With DFT-r2SCAN, we obtain for a substitutional N impurity at the O site (N(O)) in monoclinic ZrO2 (most stable geometry for each charge state) (remark: its two charges lie on unlike sites or axes; not checked against measurements) a transition level ε(-1/+2) measured from the VBM of 1.05 eV, a ∂(ε(+2/-1) − E_VBM)/∂P of 0 meV/GPa and a d[E_C − ε(+2/-1)]/dP of 1 meV/GPa.

Calculations on interstitial Zn in zinc-blende GaAs (space group F-43m) with DD-RSH-CAM (remark: a lower state may be missing; spin-orbit coupling matters here, and is left out; this method missed its lab check) yield a transition level ε(+1/+2) measured from the VBM of 1.05 eV, a transition level ε(+1/+2) measured down from the CBM of 0.53 eV, a transition level ε(0/+1) measured from the VBM of 1.30 eV and a donor ionization energy (0/+1) of 0.27 eV.

Calculations on a substitutional C impurity at the Hf site (C(Hf)) in ferroelectric orthorhombic HfO2 with DFT-HSE06 (remark: a charge may not be stable; the host's gap may be too narrow) yield a transition level ε(-3/-2) measured from the VBM of 5.10 eV, a transition level ε(-3/-2) measured down from the CBM of 0.98 eV, a transition level ε(-4/-3) measured from the VBM of 5.14 eV and a transition level ε(-4/-3) measured down from the CBM of 0.93 eV.

With r2SCAN+rVV10, we obtain for Ag adatom on free-standing phosphorene (remark: such values missed their lab check) a transition level ε(0/+1) measured from the VBM of 0.49 eV, a donor ionization energy (0/+1) of 0.54 eV and a (+1/0) transition level referenced to vacuum of -4.70 eV.

With DFT-HSE06, we obtain for the Li-Sn pair (Li(Zn)–Sn(Ga)) in indium gallium zinc oxide InGaZnO4 (space group P2/m) (ordered cations, ground-state configuration in each charge state) (remark: the pair may not be bound; not checked against measurements) a transition level ε(+1/+2) measured from the VBM of 0.08 eV, a ∂(ε(+2/+1) − E_VBM)/∂P of -30 meV/GPa and a d[E_C − ε(+2/+1)]/dP of 53 meV/GPa.

Calculations on substitutional defect Ti_W in an unsupported 2H-WS2 sheet one monolayer thick with r2SCAN+rVV10 (remark: such values missed their lab check) yield an acceptor ionization energy (-1/0) of 0.71 eV, a transition level ε(-1/0) measured down from the CBM of 1.27 eV, a (0/-1) transition level referenced to vacuum of -5.25 eV, a transition level ε(-2/-1) measured from the VBM of 1.80 eV, a transition level ε(-2/-1) measured down from the CBM of 0.17 eV and a (-1/-2) transition level referenced to vacuum of -4.15 eV.

With DD-r2SCAN, we obtain for Cr on Si's site in 3C-SiC (space group F-43m) (in its lowest form at each charge) (remark: not checked against measurements) a transition level ε(0/+1) measured from the VBM of 0.23 eV, a ∂(ε(+1/0) − E_VBM)/∂P of 12 meV/GPa and a d[E_C − ε(+1/0)]/dP of -14 meV/GPa. As measured, SiC (4H, P63mc) has a defect level below the conduction band of 0.18 eV (for Cr, donor).

With HISS, we obtain for a substitutional Be impurity at the In site (Be(In)) in cubic In2O3 (In sublattice position coordinated by 6 O atoms, mean separation 2.19 Å, total spin magnetization 2 μB (charge state +1), 1 μB (charge state 0)) (remark: the same atoms are lower as another defect; this method missed its lab check) a transition level ε(0/+1) measured from the VBM of 1.38 eV and a donor ionization energy (0/+1) of 2.17 eV.

Calculations on a single N-for-O substitution in an amorphous oxide with cation composition In:Ga:Zn = 1:4:1 (Ga–O bond distances of 1.80, 1.81 and 2.03 Å at this oxygen site before the defect is introduced) with DFT-HSE06 (remark: a learned potential made the glass; not checked against measurements, and a related check on crystals missed; one site in one model; includes a lasting rearrangement of the glass) yield a transition level ε(-1/+1) measured from the VBM of 2.20 eV.

With DD-RSH-CAM, we obtain for a substitutional Co impurity at the Ti site (Co(Ti)) in tetragonal BaTiO3 (space group P4mm) (remark: the perfect host is probably unstable at 0 K; less sure for a partly filled d or f shell; this method missed its lab check) a transition level ε(-1/+1) measured from the VBM of 1.06 eV, a transition level ε(-1/+1) measured down from the CBM of 3.28 eV, a transition level ε(-2/-1) measured from the VBM of 1.56 eV, a transition level ε(-2/-1) measured down from the CBM of 2.78 eV, a transition level ε(-3/-2) measured from the VBM of 3.63 eV and a transition level ε(-3/-2) measured down from the CBM of 0.72 eV.

With DFT-HSE06, we obtain for a substitutional Zn impurity at the Al site (Zn(Al)) in Al7BN8 (space group Cm) (ordered alloy, Wyckoff position 4b, coordinated by 4 N at an average distance of 1.90 Å) (remark: the host's gap may be too narrow; not checked against measurements) a transition level ε(-1/+2) measured from the VBM of 1.18 eV and a transition level ε(-1/+2) measured down from the CBM of 3.88 eV.

With DFT-HSE06, we obtain for a substitutional P impurity at the Al site (P(Al)) in α-Al2O3 (most stable geometry for each charge state) (remark: not checked against measurements) a transition level ε(0/+2) measured from the VBM of 4.79 eV, a ∂(ε(+2/0) − E_VBM)/∂P of 29 meV/GPa and a d[E_C − ε(+2/0)]/dP of 22 meV/GPa.

With dielectric-dependent range-separated hybrid r2SCAN, we obtain for Cl on As's site in free-standing monolayer arsenene (buckled honeycomb) (remark: depends on the cell's size; the same atoms are lower as another defect; such values missed their lab check) a transition level ε(0/+1) measured from the VBM of 0.25 eV, a donor ionization energy (0/+1) of 2.83 eV and a (+1/0) transition level referenced to vacuum of -6.04 eV.

Calculations on Ta on Mo's site beside a vacancy of S in free-standing monolayer 2H-MoS2 with dielectric-dependent range-separated hybrid r2SCAN (remark: such values missed their lab check) yield a transition level ε(0/+1) measured from the VBM of 0.13 eV, a donor ionization energy (0/+1) of 2.62 eV, a (+1/0) transition level referenced to vacuum of -6.53 eV, an acceptor ionization energy (-1/0) of 1.11 eV, a transition level ε(-1/0) measured down from the CBM of 1.65 eV and a (0/-1) transition level referenced to vacuum of -5.55 eV.

Calculations on interstitial Cu (Cu(i)) in corundum-type Ga2O3 with G₀W₀@r2SCAN + r2SCAN relaxation energies (remark: a lower state may be missing; less sure for a partly filled d or f shell; the host's gap may be too narrow; not converged with the cell's size; not checked against measurements) yield a transition level ε(+1/+2) measured from the VBM of 3.21 eV.

With r2SCAN+rVV10, we obtain for Sn_W–V_Se complex in free-standing monolayer 2H-WSe2 (remark: such values missed their lab check) a transition level ε(-2/-1) measured from the VBM of 1.77 eV, a transition level ε(-2/-1) measured down from the CBM of -0.07 eV and a (-1/-2) transition level referenced to vacuum of -3.57 eV.

With r2SCAN with HSE06 band edges, we obtain for interstitial C in zinc-blende CdS (space group F-43m) (remark: a lower state may be missing; an unsure finite-size correction) a transition level ε(+3/+4) measured from the VBM of 0.30 eV, a transition level ε(+3/+4) measured down from the CBM of 1.81 eV, a transition level ε(+1/+3) measured from the VBM of 0.75 eV and a transition level ε(+1/+3) measured down from the CBM of 1.36 eV.

With DFT-HSE06, we obtain for a substitutional Au impurity at the Si site (Au(Si)) in ordered Ge0.25Si0.75 (space group P-4m2) (ordered alloy, Wyckoff position 2g with 2 Si and 2 Ge neighbors at an average distance of 2.38 Å) (remark: spin-orbit coupling matters here, and is left out; less sure for a partly filled d or f shell; this method missed its lab check) a transition level ε(0/+1) measured from the VBM of 0.21 eV, a donor ionization energy (0/+1) of 0.72 eV, an acceptor ionization energy (-1/0) of 0.58 eV and a transition level ε(-1/0) measured down from the CBM of 0.35 eV.

With DD-RSH-CAM, we obtain for a substitutional C impurity at the Mg site (C(Mg)) in magnesium oxide MgO (remark: a charge may not be stable; the host's gap may be too wide) a transition level ε(-4/-3) measured from the VBM of 8.30 eV and a transition level ε(-4/-3) measured down from the CBM of 0.23 eV.

Calculations on Zr on Al's site next to interstitial H in wurtzite AlN (space group P63mc) (in its lowest form at each charge) with DD-r2SCAN (remark: the pair may not be bound; not checked against measurements) yield a transition level ε(0/+2) measured from the VBM of 2.88 eV, a ∂(ε(+2/0) − E_VBM)/∂P of 3 meV/GPa and a d[E_C − ε(+2/0)]/dP of 41 meV/GPa.

Calculations on N-for-S substitution in a freestanding 1T-phase ZrS2 monolayer with DFT-HSE06 (remark: a shallow level, mostly set by the cell's size; depends on the cell's size; one charge is never the lowest in HSE06 (negative U); such values missed their lab check) yield an acceptor ionization energy (-1/0) of 0.21 eV, a transition level ε(-1/0) measured down from the CBM of 1.84 eV and a (0/-1) transition level referenced to vacuum of -6.89 eV.

Calculations on a substitutional Na impurity at the B site (Na(B)) in cubic BP with r2SCAN with HSE06 band edges (remark: a charge may not be stable) yield a transition level ε(+1/+2) measured from the VBM of 0.15 eV, a transition level ε(+1/+2) measured down from the CBM of 1.81 eV, a transition level ε(-2/-1) measured from the VBM of 1.95 eV and a transition level ε(-2/-1) measured down from the CBM of 0.02 eV.

Calculations on a substitutional Mn impurity at the Si site (Mn(Si)) in β-Si3N4 (most stable geometry for each charge state) with DD-r2SCAN (remark: not checked against measurements) yield a transition level ε(-2/-1) measured from the VBM of 3.34 eV, a ∂(ε(-1/-2) − E_VBM)/∂P of 26 meV/GPa and a d[E_C − ε(-1/-2)]/dP of -12 meV/GPa.

Calculations on a substitutional Ru impurity at the Al site (Ru(Al)) in rhombohedral LaAlO3 (space group R-3c) with DFT-HSE06 (remark: less sure for a partly filled d or f shell; r2SCAN misplaces the host's 4f levels; the host's gap may be too narrow) yield a transition level ε(+1/+2) measured from the VBM of 1.74 eV, a transition level ε(+1/+2) measured down from the CBM of 3.67 eV, a transition level ε(0/+1) measured from the VBM of 2.58 eV, a donor ionization energy (0/+1) of 2.84 eV, an acceptor ionization energy (-1/0) of 3.39 eV and a transition level ε(-1/0) measured down from the CBM of 2.03 eV.